compound; symmetry; theory; result
Mg7Se5Te2; R3m; HSE; calculated lowest direct bandgap 2.447 eV
RbAgF6; R-3; PET-MAD-S 1.6+D3(BJ) (machine-learned potential); "G_Hill 9.20 GPa; modulus of elasticity (Hill average) 24.45 GPa; second-order elastic constant C11 45.18 GPa; second-order elastic constant C12 18.55 GPa; second-order elastic constant C13 10.73 GPa; second-order elastic constant C33 45.09 GPa"